First-principles data

optPBE-vdW gives MoPt<sub>2</sub>Se<sub>5</sub>Te [Cm] (+1.5% uniaxial strain along [010]) a V/N of 24.5 Å3/atom.

MACE-MPA-0 (machine-learned potential) gives CoPtIr<sub>2</sub>Ge<sub>2</sub>Si<sub>6</sub> [Pm] (-3% biaxial strain in the (001) plane) a V/N of 15.3 Å3/atom.

HSE06 gives MgHf2Pt4Zn [R-3m] (remark: doubtful: it includes the strain energy of another functional's geometry) an E<sub>form</sub> of -1.05 eV atom⁻¹.

PBEsol gives Fe<sub>2</sub>AsI [R3m] (on the lattice of Fe2AsBr) a ⟨d<sub>NN</sub>⟩ of 2.321 Å and a mean distance d<sub>avg</sub> of the 4 nearest atoms from the I site of 2.477 Å.